DFT results

1. amorphous InGaZnO4 of low density (5.53 g/cm³), In atom (bonded to 5 O; 3.87 Å from the defect) at an O vacancy (charge 0; the missing O was bonded to 3 In; nearest metals In at 1.8 Å, In at 2.3 Å, In at 2.3 Å, Ga at 3.6 Å and Zn at 3.6 Å): LAK on r²SCAN geometries (remark: such values missed their lab check, which had only other elements; a learned potential made the glass) nuclear quadrupole interaction constant C_Q(¹¹⁵In) -172 MHz